Calculated properties

With AM05, we obtain for Ni2Pd2Au3In2 (space group Cm) (remark: doubtful: it includes the strain energy of another functional's geometry) a formation energy referenced to the C2/m phases of Pd4Au3In2 and Ni4Au3In2 of 21.79 meV atom⁻¹.